First-principles data

compound & case & method & remark & result \\
\hline
isolated neutral B–Ti diatomic system & lowest electronic state found, relative to the separated-atom limit & scalar-relativistic CCSD(T) & not checked against measurements & V(r = 0.8 Å) 57.60 eV; V(r = 0.9 Å) 33.01 eV; V(r = 1.1 Å) 11.13 eV; V(r = 1.2 Å) 6.244 eV; V(r = 1.3 Å) 3.232 eV; V(r = 1.4 Å) 1.348 eV \\
an isolated pair of neutral Ag and Cd atoms & lowest electronic state found, relative to the separate atoms & scalar-relativistic r2SCAN & not checked against measurements & V(r = 0.8 Å) 623.4 eV; V(r = 0.9 Å) 390.5 eV; V(r = 1 Å) 252.7 eV; V(r = 1.1 Å) 165.2 eV; V(r = 1.2 Å) 109.7 eV; V(r = 1.3 Å) 72.39 eV \\
isolated neutral Ge–Lu diatomic system & lowest electronic state found, relative to the separated-atom limit & scalar-relativistic r2SCAN & not checked against measurements & V(r = 0.8 Å) 455.5 eV; V(r = 0.9 Å) 276.4 eV; V(r = 1 Å) 173.0 eV; V(r = 1.1 Å) 109.6 eV; V(r = 1.2 Å) 69.71 eV; V(r = 1.3 Å) 44.46 eV \\
isolated neutral Sr–Xe diatomic system & lowest electronic state found, relative to the separated-atom limit & scalar-relativistic PBE0 & not checked against measurements & V(r = 1.4 Å) 70.83 eV; V(r = 1.5 Å) 52.24 eV; V(r = 1.6 Å) 38.17 eV; V(r = 1.8 Å) 20.42 eV; V(r = 2 Å) 11.04 eV; V(r = 2.2 Å) 5.999 eV \\
isolated neutral Sc–Br diatomic system & lowest electronic state found, relative to the separated-atom limit & scalar-relativistic ωB97M-V & not checked against measurements & V(r = 2 Å) -2.304 eV; V(r = 2.2 Å) -3.584 eV \\
isolated neutral Ga–Cd diatomic system & lowest electronic state found, relative to the separated-atom limit & scalar-relativistic PBE0 & not checked against measurements & V(r = 0.7 Å) 689.3 eV; V(r = 0.8 Å) 425.5 eV; V(r = 0.9 Å) 270.0 eV; V(r = 1 Å) 171.3 eV; V(r = 1.1 Å) 107.3 eV; V(r = 1.2 Å) 67.94 eV \\
isolated neutral He–Mo diatomic system & lowest electronic state found, relative to the separated-atom limit & scalar-relativistic ωB97M-V & not checked against measurements & V(r = 1.3 Å) 5.573 eV; V(r = 1.4 Å) 3.808 eV; V(r = 1.5 Å) 2.720 eV; V(r = 1.6 Å) 2.046 eV; V(r = 1.8 Å) 1.074 eV; V(r = 2 Å) 0.630 eV \\
isolated neutral Cr–Sr diatomic system & lowest electronic state found, relative to the separated-atom limit & scalar-relativistic Hartree-Fock & not checked against measurements & V(r = 0.25 Å) 9499.0 eV; V(r = 0.3 Å) 6286.0 eV; V(r = 0.35 Å) 4253.0 eV; V(r = 0.4 Å) 2917.0 eV; V(r = 0.45 Å) 2081.0 eV; V(r = 0.5 Å) 1536.0 eV \\
isolated neutral Zn–Hg diatomic system & lowest electronic state found, relative to the separated-atom limit & scalar-relativistic Hartree-Fock & not checked against measurements & V(r = 0.8 Å) 504.6 eV; V(r = 0.9 Å) 313.4 eV; V(r = 1 Å) 200.5 eV; V(r = 1.1 Å) 130.4 eV; V(r = 1.2 Å) 84.24 eV; V(r = 1.3 Å) 54.72 eV \\
isolated neutral Si–Hf diatomic system & lowest electronic state found, relative to the separated-atom limit & scalar-relativistic PBE0 & not checked against measurements & V(r = 0.6 Å) 780.7 eV; V(r = 0.7 Å) 457.5 eV; V(r = 0.8 Å) 286.2 eV \\
isolated neutral B–N diatomic system & lowest electronic state found, relative to the separated-atom limit & scalar-relativistic LDA & not checked against measurements & V(r = 0.6 Å) 64.38 eV; V(r = 0.7 Å) 33.73 eV; V(r = 0.8 Å) 15.19 eV; V(r = 0.9 Å) 4.336 eV; V(r = 1 Å) -1.624 eV; V(r = 1.1 Å) -4.549 eV \\
isolated neutral Be–Ar diatomic system & lowest electronic state found, relative to the separated-atom limit & scalar-relativistic ωB97M-V & not checked against measurements & V(r = 3.5 Å) 0.011 eV \\
an isolated pair of neutral Si and W atoms & lowest electronic state found, relative to the separate atoms & scalar-relativistic ωB97M-V & not checked against measurements & V(r = 0.6 Å) 803.1 eV; V(r = 0.7 Å) 472.5 eV; V(r = 0.8 Å) 293.3 eV \\
an isolated pair of neutral Al and Ar atoms & lowest electronic state found, relative to the separate atoms & scalar-relativistic ωB97M-V & not checked against measurements & V(r = 0.9 Å) 107.0 eV; V(r = 1 Å) 75.53 eV; V(r = 1.1 Å) 52.33 eV; V(r = 1.2 Å) 35.62 eV; V(r = 1.3 Å) 24.08 eV; V(r = 1.4 Å) 16.32 eV \\
isolated neutral Be–Ti diatomic system & lowest electronic state found, relative to the separated-atom limit & scalar-relativistic Hartree-Fock & not checked against measurements & V(r = 0.7 Å) 93.63 eV; V(r = 0.8 Å) 57.65 eV; V(r = 0.9 Å) 35.83 eV; V(r = 1 Å) 23.06 eV; V(r = 1.1 Å) 15.75 eV; V(r = 1.2 Å) 11.56 eV \\
an isolated pair of neutral Nb and Ru atoms & lowest electronic state found, relative to the separate atoms & scalar-relativistic r2SCAN & not checked against measurements & V(r = 0.7 Å) 877.5 eV; V(r = 0.8 Å) 520.1 eV; V(r = 0.9 Å) 303.4 eV; V(r = 1 Å) 177.4 eV; V(r = 1.1 Å) 104.0 eV; V(r = 1.2 Å) 60.14 eV \\
isolated neutral N–S diatomic system & lowest electronic state found, relative to the separated-atom limit & scalar-relativistic Hartree-Fock & not checked against measurements & V(r = 0.1 Å) 8471.9 eV; V(r = 0.125 Å) 5958.3 eV; V(r = 0.15 Å) 4415.5 eV; V(r = 0.2 Å) 2672.0 eV; V(r = 0.25 Å) 1722.1 eV; V(r = 0.3 Å) 1148.8 eV \\
an isolated pair of neutral S and Bi atoms & lowest electronic state found, relative to the separate atoms & scalar-relativistic CCSD(T) & not checked against measurements; lacks spin-orbit coupling, which matters here & V(r = 1 Å) 165.6 eV; V(r = 1.1 Å) 110.1 eV; V(r = 1.2 Å) 73.86 eV; V(r = 1.3 Å) 49.24 eV; V(r = 1.4 Å) 32.14 eV; V(r = 1.5 Å) 20.19 eV \\
an isolated pair of neutral Mg and Re atoms & lowest electronic state found, relative to the separate atoms & scalar-relativistic Hartree-Fock & not checked against measurements & V(r = 0.25 Å) 8538.5 eV; V(r = 0.3 Å) 5425.3 eV; V(r = 0.35 Å) 3624.9 eV; V(r = 0.4 Å) 2524.6 eV; V(r = 0.45 Å) 1807.3 eV; V(r = 0.5 Å) 1312.1 eV \\
isolated neutral O–Sr diatomic system & lowest electronic state found, relative to the separated-atom limit & scalar-relativistic Hartree-Fock & not checked against measurements & V(r = 1.6 Å) 1.062 eV \\
isolated neutral Xe–Au diatomic system & lowest electronic state found, relative to the separated-atom limit & scalar-relativistic Hartree-Fock & not checked against measurements & V(r = 1.5 Å) 43.47 eV; V(r = 1.6 Å) 29.15 eV; V(r = 1.8 Å) 13.24 eV; V(r = 2 Å) 6.120 eV; V(r = 2.2 Å) 2.955 eV; V(r = 2.4 Å) 1.548 eV \\
isolated neutral Co–Re diatomic system & lowest electronic state found, relative to the separated-atom limit & scalar-relativistic Hartree-Fock & not checked against measurements; lacks spin-orbit coupling, which matters here & V(r = 1.6 Å) 13.65 eV; V(r = 1.8 Å) 7.660 eV; V(r = 2 Å) 4.107 eV \\
isolated neutral Cl–Pb diatomic system & lowest electronic state found, relative to the separated-atom limit & scalar-relativistic LDA & not checked against measurements; lacks spin-orbit coupling, which matters here & V(r = 1.6 Å) 10.67 eV; V(r = 1.8 Å) 1.556 eV; V(r = 2 Å) -2.511 eV; V(r = 2.2 Å) -4.125 eV \\
an isolated pair of neutral Sb atoms & lowest electronic state found, relative to the separate atoms & scalar-relativistic LDA & not checked against measurements & V(r = 1.4 Å) 51.32 eV; V(r = 1.5 Å) 33.14 eV; V(r = 1.6 Å) 20.77 eV; V(r = 1.8 Å) 6.366 eV; V(r = 2 Å) -0.406 eV; V(r = 2.2 Å) -3.293 eV \\
an isolated pair of neutral Ag and Cs atoms & lowest electronic state found, relative to the separate atoms & scalar-relativistic Hartree-Fock & not checked against measurements & V(r = 0.8 Å) 734.0 eV; V(r = 0.9 Å) 469.7 eV; V(r = 1 Å) 297.1 eV; V(r = 1.1 Å) 189.0 eV; V(r = 1.2 Å) 122.1 eV; V(r = 1.3 Å) 80.42 eV \\
isolated neutral Tc–In diatomic system & lowest electronic state found, relative to the separated-atom limit & scalar-relativistic PBE0 & not checked against measurements & V(r = 0.8 Å) 586.9 eV; V(r = 0.9 Å) 358.6 eV; V(r = 1 Å) 228.7 eV; V(r = 1.1 Å) 149.9 eV; V(r = 1.2 Å) 99.18 eV; V(r = 1.3 Å) 65.89 eV \\
isolated neutral Li–O diatomic system & lowest electronic state found, relative to the separated-atom limit & scalar-relativistic PBE0 & not checked against measurements & V(r = 1.2 Å) -1.177 eV; V(r = 1.3 Å) -2.302 eV \\
isolated neutral Rh–Pd diatomic system & lowest electronic state found, relative to the separated-atom limit & scalar-relativistic Hartree-Fock & not checked against measurements & V(r = 0.8 Å) 562.6 eV; V(r = 0.9 Å) 332.3 eV; V(r = 1 Å) 202.9 eV; V(r = 1.1 Å) 127.8 eV; V(r = 1.2 Å) 82.82 eV; V(r = 1.3 Å) 53.51 eV \\
isolated neutral Be–Sr diatomic system & lowest electronic state found, relative to the separated-atom limit & scalar-relativistic LDA & not checked against measurements & V(r = 0.8 Å) 93.06 eV; V(r = 0.9 Å) 61.90 eV; V(r = 1 Å) 41.25 eV; V(r = 1.1 Å) 27.66 eV; V(r = 1.2 Å) 18.83 eV; V(r = 1.3 Å) 13.15 eV \\
isolated neutral Cl–Ar diatomic system & lowest electronic state found, relative to the separated-atom limit & scalar-relativistic Hartree-Fock & not checked against measurements & V(r = 1 Å) 89.85 eV; V(r = 1.1 Å) 58.72 eV; V(r = 1.2 Å) 39.31 eV; V(r = 1.3 Å) 27.24 eV; V(r = 1.4 Å) 19.75 eV; V(r = 1.5 Å) 15.04 eV \\
isolated neutral C–I diatomic system & lowest electronic state found, relative to the separated-atom limit & scalar-relativistic ωB97M-V & not checked against measurements & V(r = 1.1 Å) 41.54 eV; V(r = 1.2 Å) 25.11 eV; V(r = 1.3 Å) 14.30 eV; V(r = 1.4 Å) 7.332 eV; V(r = 1.5 Å) 2.938 eV; V(r = 1.6 Å) 0.234 eV \\
isolated neutral Mg–Se diatomic system & lowest electronic state found, relative to the separated-atom limit & scalar-relativistic Hartree-Fock & not checked against measurements & V(r = 0.2 Å) 7828.3 eV; V(r = 0.25 Å) 4922.8 eV; V(r = 0.3 Å) 3225.9 eV; V(r = 0.35 Å) 2187.2 eV; V(r = 0.4 Å) 1534.9 eV; V(r = 0.45 Å) 1115.1 eV \\